First-principles data

r2SCAN+rVV10 gives the reaction GeH2(g) + Cl* → GeH2Cl* (insertion in a surface bond) at a surface Ge atom on Ge(111):Cl (slab model with a 1.25 nm² lateral cell) (remark: other bonds change too; the saddle may be that of another motion) a Ge-Ge distance at the transition state (a bond that the reaction forms) of 3.23 Å, a Ge-Cl distance at the transition state (a bond that the reaction forms) of 2.62 Å, a Ge-Cl distance at the transition state (a bond that the reaction breaks) of 2.23 Å and a lower bound on the transition state's imaginary frequency of 58 cm-1.
r2SCAN+rVV10 gives the reaction GeCl2(g) + Cl* → GeCl3* (insertion in a surface bond) at a surface Ge atom next to Ge on Si(001)-(2×1)-Cl surface (slab model with a 2.36 nm² lateral cell) a Ge-Ge distance at the transition state (a bond that the reaction forms) of 2.69 Å, a Ge-Cl distance at the transition state (a bond that the reaction forms) of 2.45 Å, a Ge-Cl distance at the transition state (a bond that the reaction breaks) of 2.54 Å and a lower bound on the transition state's imaginary frequency of 105 cm-1.